When ZrTiZnN [P2/m] is calculated with AM05 (remark: doubtful: it includes the strain energy of another functional's geometry), the mixing energy relative to Ti2ZnN and Zr2ZnN in the R-3m structure is 55.36 meV per atom.